First-principles data

r2SCAN predicts that the point defect P_i in InP (indium phosphide) (μ_tot(q = +3) = 0 μB, μ_tot(q = +2) = 1 μB) (remark: one charge is never the lowest (negative U)) has a configuration-coordinate difference ΔQ between the q = +3 and q = +2 equilibrium geometries of 5.40 amu^½ Å and a ΔR_max between charge states +3 and +2 of 0.63 Å.